{"compound": "scandium indium chromium sulfide ScIn2CrS6", "space_group": "R3", "system": "neutral Sc-on-In antisite defect (site 1 of 2), 40-atom supercell, referenced to the pure elements", "method": "MS-PBEl", "remark": "doubtful: it includes the strain energy of another functional's geometry", "defect formation energy [eV]": -3.60}
{"compound": "BaCoTaO5", "space_group": "C2/c", "method": "PBEsol+DMFT", "long-time d-shell moment in the paramagnet (maximum over sites) [Bohr magnetons]": 3.691, "max. instantaneous d moment [Bohr magnetons]": 3.728}
{"compound": "TiMoSi", "space_group": "Pnma", "system": "V substituting for Mo, 1 in 8", "method": "r2SCAN", "substitution energy [eV]": -0.41}
{"compound": "AgAu3Cu2Ga4 intermetallic", "space_group": "Amm2", "method": "r2SCAN+SOC", "calculated energy gap [eV]": 0.00}
{"compound": "Au4Cu3", "space_group": "I4/mmm", "method": "PBEsol", "remark": "without LO-TO splitting", "maximum zone-center phonon frequency (no LO-TO splitting) [cm⁻¹]": 218}
{"compound": "IrRh3Co4Al8", "space_group": "P4/mmm", "method": "BEEF-vdW", "ΔHf [eV/atom]": -0.81}
{"compound": "calcium iron oxide CaFe3O5", "space_group": "Cmcm", "method": "PBEsol", "magnetic moment per atom [μ_B/atom]": 1.11}
{"compound": "praseodymium cobalt germanide PrCoGe", "space_group": "P4/nmm", "system": "(1 0 0) slab, d_slab = 4.1 Å", "method": "PBEsol+SOC", "γ_surf [J/m2]": 1.25}